DFT results

hexagonal WVC2 (P-6) by PBEsol → wavenumber of the lowest-lying optical phonon at the Brillouin zone centre (negative if imaginary) 119.7 cm^-1, basal-plane ρ_e-ph at room temperature 34.74 uOhm cm, c-axis resistivity due to electron-phonon scattering at room temperature 89.88 uOhm cm, total EPC strength λ 0.533, mean free path of electrons at room temperature 4.116 nm
orthorhombic TaPd2 (Cmcm), under biaxial strain of +0.8% in the (001) plane by PBEsol → wavenumber of the lowest-lying optical phonon at the Brillouin zone centre (negative if imaginary) 44.91 cm^-1
tetragonal Bi2O2Te (I4/mmm) by MACE-MPA-0 (machine-learned potential) → wavenumber of the lowest-lying optical phonon at the Brillouin zone centre (negative if imaginary) 34.71 cm^-1
rhombohedral Cd2HgZnTe4 (R3m) by r2SCAN → wavenumber of the lowest-lying optical phonon at the Brillouin zone centre (negative if imaginary) 20.16 cm^-1, phonon thermal conductivity perpendicular to the c-axis at room temperature 2.002 W m-1 K-1
tetragonal ZrS2 (I4/m) by PBEsol → wavenumber of the lowest-lying optical phonon at the Brillouin zone centre (negative if imaginary) 58.83 cm^-1, lattice thermal conductivity (κ_xx + κ_yy + κ_zz)/3 at room temperature 2.987 W m-1 K-1, phonon thermal conductivity perpendicular to the c-axis at room temperature 1.835 W m-1 K-1, phonon thermal conductivity along the c-axis at room temperature 5.291 W m-1 K-1, average lattice thermal conductivity of the isotopically pure crystal at room temperature 3.005 W m-1 K-1 [lab value: ZrS2 (P-3m1): thermal conductivity = 2.22 W/(m K)]
2H-VTe2 by rVV10 → wavenumber of the lowest-lying optical phonon at the Brillouin zone centre (negative if imaginary) 21.23 cm^-1
monoclinic CsI2 (C2/m) by r2SCAN → wavenumber of the lowest-lying optical phonon at the Brillouin zone centre (negative if imaginary) 14.28 cm^-1, average ε_∞ 4.059, directionally averaged long-wavelength refractive index 2.015
hexagonal ZnTiO3, +1.5% [0001] uniaxial strain by r²SCAN+D3(BJ)-ATM → wavenumber of the lowest-lying optical phonon at the Brillouin zone centre (negative if imaginary) 136.4 cm^-1, average ε_∞ 5.294, directionally averaged long-wavelength refractive index 2.301, birefringence n_∥ − n_⊥ relative to the optic axis -0.211
rhombohedral YSnN2 (R-3m) by optB88-vdW → wavenumber of the lowest-lying optical phonon at the Brillouin zone centre (negative if imaginary) 53.63 cm^-1
monoclinic HPbSeCl (C2/m) by r²SCAN+rVV10 → wavenumber of the lowest-lying optical phonon at the Brillouin zone centre (negative if imaginary) 31.05 cm^-1
tetragonal CaMgZn2Al (I-4m2) by HSE06 → wavenumber of the lowest-lying optical phonon at the Brillouin zone centre (negative if imaginary) 103.4 cm^-1
hexagonal LaPtZn (P6_3/mmc) by HSE06 → wavenumber of the lowest-lying optical phonon at the Brillouin zone centre (negative if imaginary) 60.48 cm^-1
tetragonal Sr2Li2CoO2S2 (I4/mmm), +1.5% [001] uniaxial strain, lateral dimensions fixed by PBEsol → wavenumber of the lowest-lying optical phonon at the Brillouin zone centre (negative if imaginary) 97.37 cm^-1
Cs2LiInCl6 (P-3m1), +0.75% uniaxial strain along [1-100] by PET-OMat-S (machine-learned potential) → wavenumber of the lowest-lying optical phonon at the Brillouin zone centre (negative if imaginary) 27.34 cm^-1
tetragonal FeNi3Al4 (P4/mmm) by SevenNet-0 (machine-learned potential) → wavenumber of the lowest-lying optical phonon at the Brillouin zone centre (negative if imaginary) 91.75 cm^-1
tetragonal Al6MoWCo4 (I4/mmm), in the Ti6MoWCo4 lattice by r2SCAN → wavenumber of the lowest-lying optical phonon at the Brillouin zone centre (negative if imaginary) -104.8 cm^-1
rhombohedral Zr2PdAl3 (R-3m) by MACE-MPA-0 (machine-learned potential) → wavenumber of the lowest-lying optical phonon at the Brillouin zone centre (negative if imaginary) 97.08 cm^-1
rhombohedral MgS (R3m) by PBEsol → wavenumber of the lowest-lying optical phonon at the Brillouin zone centre (negative if imaginary) 61.40 cm^-1, average ε_∞ 4.142, directionally averaged long-wavelength refractive index 2.035, birefringence n_∥ − n_⊥ relative to the optic axis 0.013 [lab value: MgS (Fm-3m): refractive index = 2.271 (at 589 nm, 298 K); MgS (rock-salt, Fm-3m): electronic permittivity = 5.11]
tetragonal SbB3As4 (P-4m2) by BEEF-vdW → wavenumber of the lowest-lying optical phonon at the Brillouin zone centre (negative if imaginary) -78.06 cm^-1
tetragonal TiNbSb (I4/mmm) by PBEsol → wavenumber of the lowest-lying optical phonon at the Brillouin zone centre (negative if imaginary) 93.57 cm^-1
cubic PbSe2 (Pa-3) by PBEsol → wavenumber of the lowest-lying optical phonon at the Brillouin zone centre (negative if imaginary) 12.70 cm^-1
rhombohedral ordered Cd0.4Zn0.6O (R3m) by PBEsol → wavenumber of the lowest-lying optical phonon at the Brillouin zone centre (negative if imaginary) 28.92 cm^-1
trigonal Cs3Cl2I (P-3m1) by r2SCAN → wavenumber of the lowest-lying optical phonon at the Brillouin zone centre (negative if imaginary) 37.75 cm^-1
hexagonal LaAuAs (P6_3/mmc) by PET-MAD-S 1.6 (machine-learned potential) → wavenumber of the lowest-lying optical phonon at the Brillouin zone centre (negative if imaginary) 23.04 cm^-1
InGa5P5Sb (P3m1), +1.2% biaxial strain in the (0001) plane by GFN1-xTB (tight binding) → wavenumber of the lowest-lying optical phonon at the Brillouin zone centre (negative if imaginary) 28.44 cm^-1
cubic LaSc3S4 (Pm-3m), +1.5% (001) biaxial strain, out-of-plane dimension fixed by HSE06 → wavenumber of the lowest-lying optical phonon at the Brillouin zone centre (negative if imaginary) 89.26 cm^-1
orthorhombic ScMoN3 (Ama2) by PBEsol → wavenumber of the lowest-lying optical phonon at the Brillouin zone centre (negative if imaginary) 100.8 cm^-1
cubic AlTaO4 (F-43m), in the AlVO4 lattice by r2SCAN → wavenumber of the lowest-lying optical phonon at the Brillouin zone centre (negative if imaginary) -217.1 cm^-1
tetragonal AgInSnTe4 (I-4) by r2SCAN → wavenumber of the lowest-lying optical phonon at the Brillouin zone centre (negative if imaginary) 40.39 cm^-1, lattice thermal conductivity (κ_xx + κ_yy + κ_zz)/3 at room temperature 1.962 W m-1 K-1, phonon thermal conductivity perpendicular to the c-axis at room temperature 1.899 W m-1 K-1, phonon thermal conductivity along the c-axis at room temperature 2.087 W m-1 K-1, average lattice thermal conductivity of the isotopically pure crystal at room temperature 1.979 W m-1 K-1
hexagonal SrPdP (P6_3/mmc) by HSE03+SOC → wavenumber of the lowest-lying optical phonon at the Brillouin zone centre (negative if imaginary) 72.87 cm^-1
tetragonal Ba2Sc2O5 (P4/mmm) by PBEsol → wavenumber of the lowest-lying optical phonon at the Brillouin zone centre (negative if imaginary) 68.13 cm^-1
Li2Ga2S3Se (C2) by r2SCAN → wavenumber of the lowest-lying optical phonon at the Brillouin zone centre (negative if imaginary) 99.39 cm^-1